With vdW-DF2, we obtain for adsorbed AlBr3 on bare Cu(111) (molecular adsorbate, areal density 1.14 nm⁻²) a shortest bond from adsorbate Al to surface Cu of 2.69 Å.